We ran r2SCAN meta-GGA on F2 Li2 S1 Se1 Sr2 (space group P4mm, no. 99) and found that its D_calc is 3.842 g cm⁻³, its mean nearest-neighbor separation is 2.478 Å, its cell parameter a is 4.043 Å, its cell length c is 8.942 Å and its average distance from the Li site to its 8 nearest neighbors is 2.683 Å.

We ran DFT (PBEsol) on As1 Ga5 N2 Sb2 (space group R3m, no. 160) and found that its D_calc is 5.781 g cm⁻³, its mean nearest-neighbor separation is 2.216 Å, its cell parameter a is 3.794 Å, its cell length c is 48.05 Å and its mean first-shell distance ⟨R⟩ for the Ga site is 2.314 Å.